Calculated properties

Ca4LaY3Te8 (space group R-3m), Br substituting for Te (next to 3 Ca, 1 La and 2 Y), 1 in 16 | r2SCAN+SOC | density of states within about 0.4 eV of the Fermi level 0.449 states/eV per atom
C15 TaV2 (space group Fd-3m), Ti substituting for V, 1 in 16 | WC | density of states within about 0.4 eV of the Fermi level 1.375 states/eV per atom
Bi₁₁Pd₁₂AsSb₄ (space group P1, #1) | optB88-vdW | density of states within about 0.4 eV of the Fermi level 0.473 states/eV per atom
Ni₄PtFe₃ (space group Cmmm, #65) | r2SCAN+rVV10 | density of states within about 0.4 eV of the Fermi level 0.545 states/eV per atom | spin polarisation near the Fermi level -49.22 % | largest spin moment on one atom 3.138 μB